Calculated properties

We ran GGA-PBEsol on a neutral O interstitial (O_i) in ordered PbS0.75Se0.25 in Cmmm (32-site supercell) and found that its theoretical ε(lowest unoccupied) − ε(highest occupied) is 0.110 eV.
When In4CuPd in I422 is calculated with GGA-PBEsol (remark: doubtful), the density of states within about 0.2 eV of the Fermi energy is 0.385 states/eV per atom.
When FrLiMgTe2 in I-4m2 is calculated with GGA-PBEsol, the minimum optical phonon frequency ω_min at the Γ point (imaginary modes negative) is 43.46 cm^-1.
When Ge4SeS3 in Cm is calculated with HSE06 (remark: doubtful: it includes the strain energy of another functional's geometry), the excess enthalpy over a mechanical mixture of P3m1 GeS and P3m1 GeSe is 3.585 meV/atom.
We ran GGA-PBEsol on a neutral vanadium-on-Pt antisite defect in PtRhV2 in Cmmm (32-site supercell) and found that its density of states within about 0.4 eV of the Fermi energy is 0.995 states/eV per atom.
When a neutral vacant O site (Va_O) in Gd2CaO4 in Fd-3m (pure-element reservoirs, 28-atom supercell) is calculated with SevenNet-0 (machine-learned potential), the E_form is 6.94 eV.
When a Bi atom occupying a Sn lattice site (Bi_Sn) in SnNi6Hf in P4/mmm (site fraction 1/4) is calculated with AM05 (remark: doubtful: the average over energy may be far from the value at the Fermi level itself, and can even change the other way), the density of states within about 0.4 eV of the Fermi energy is 0.468 states/eV per atom.
We ran rev-vdW-DF2 on a Se atom occupying a S lattice site (Se_S) (site 7 of 7) in ordered WS1.75Te0.25 in Pm (site fraction 1/28) (remark: doubtful: it includes the strain energy of another functional's geometry) and found that its ΔE_sub is 0.77 eV.
When a (10-10) slab of InTi6Sb2 in P-62m (18.8 Å slab) is calculated with r²SCAN-L (remark: doubtful: it includes the strain energy of another functional's geometry), the surface formation energy is 1.56 J/m^2.
We ran r²SCAN on Ni4Pt3 in Immm and found that its density of states within about 0.2 eV of the Fermi energy is 1.032 states/eV per atom, its electron spin polarization in an energy window around E_F is -67.98 % and its maximum local spin moment is 0.910 Bohr magnetons.
When a Cl atom occupying a S lattice site (Cl_S) (site 1 of 2) in Nb2S in C2/m (site fraction 1/12) is calculated with HSE06, the density of states within about 0.4 eV of the Fermi energy is 0.439 states/eV per atom.
We ran HISS on a (10-10) slab of InPt2Gd in P63/mmc (3.9 Å slab) (remark: doubtful: it includes the strain energy of another functional's geometry) and found that its surface formation energy is 1.74 J/m^2.
When a (100) slab of Ni2Zr2Sb in P4/mbm (10.2 Å slab) is calculated with GGA-PBEsol, the theoretical bandgap is 0.00 eV.
We ran rVV10 on a (0001) slab of TiGe2 (titanium digermanide) in P6222 (11.3 Å slab) and found that its work function φ is 4.22 eV.
When a neutral O interstitial (O_i) in IrTi2CaO8 in Cmmm (pure-element reservoirs, 24-atom supercell) is calculated with SevenNet-0 (machine-learned potential) (remark: doubtful), the E_form is 0.62 eV.
When a Hf atom occupying a Ti lattice site (Hf_Ti) in AlZn2Rh4Ti in P4/mmm (site fraction 1/4) is calculated with GGA-PBEsol, the ΔE_sub is -0.12 eV.
When a (100) slab of Sn2Pt2NbSc in Pmn21 (8.8 Å slab) is calculated with HSE06, the theoretical bandgap is 0.27 eV.
We ran GGA-PBEsol on Ga5Zn2Ag4 in C2/m and found that its density of states within about 0.4 eV of the Fermi energy is 0.308 states/eV per atom.
We ran HSEsol on the (100) surface of Ca2Pb in Pnma (18.4 Å film) and found that its electron affinity (EA) is 2.33 eV.
When Pt2Ni12Si7 in P-6 is calculated with GGA-PBEsol, the density of states within about 0.4 eV of the Fermi energy is 0.450 states/eV per atom.
We ran HSE06 on a (110) slab of Sn2Ir2Ca in P4/nmm (4.4 Å slab) (remark: doubtful: it includes the strain energy of another functional's geometry) and found that its surface formation energy is 0.93 J/m^2.
When Zn5CdSe4TeS in P3 is calculated with GGA-PBEsol, the v_L (polycrystal) is 4.220 km s⁻¹, the transverse elastic wave velocity in the polycrystal is 2.175 km s⁻¹ and the Debye temperature Θ_D from the average sound velocity is 252.9 K.
When a neutral vacant Ni site (Va_Ni) (4-fold site) in Ni5CoS8 in I-4m2 (28-site supercell) is calculated with HSE06, the density of states within about 0.4 eV of the Fermi energy is 0.302 states/eV per atom.
When Zn substituting for Ga in CrPt6Ga in P4/mmm (1 in 4) is calculated with GGA-PBEsol, the ΔE_sub is 0.27 eV.
We ran HISS on BiCaBaBr in R-3m and found that its theoretical lowest direct band-gap energy E_dir is 2.697 eV.
We ran r²SCAN+SOC on the (110) surface of TaPd2Cu in P4/mmm (8.0 Å film) and found that its surface formation energy is 2.09 J/m^2.
We ran HISS on a neutral Sn-on-Si antisite defect (Sn_Si) (next to 2 C and 2 Ge) in SnSi7C2Ge6 in Imm2 (32-site supercell) and found that its density of states within about 0.4 eV of the Fermi energy is 0.106 states/eV per atom.
When TlLi2AsI6 in R-3 is calculated with PET-MAD-S 1.6 (machine-learned potential) (remark: without LO-TO splitting), the highest phonon wavenumber at q = 0 (without LO–TO splitting) is 238 cm^-1.
When a (10-11) slab of hcp aluminum (6.5 Å slab) is calculated with HSEsol, the density of states within about 0.2 eV of the Fermi energy is 0.341 states/eV per atom.
When a (110) slab of AgAlO2 (silver aluminate) in I-42d (7.0 Å slab) is calculated with r²SCAN+D3(BJ), the theoretical lowest direct band-gap energy E_dir is 1.873 eV.
When a Sb atom occupying a W lattice site (Sb_W) in WTa2N3 in P3 (site fraction 1/6) is calculated with optB88-vdW, the density of states within about 0.4 eV of the Fermi energy is 0.311 states/eV per atom.
We ran HSE12s on a slab cut parallel to the (110) plane of Sn3AsTe2 (slab thickness of about 12 Å, indexed in the ordered cell, Sn atoms nearest the surface replaced with Hf) and found that its electron affinity (EA) is 3.73 eV.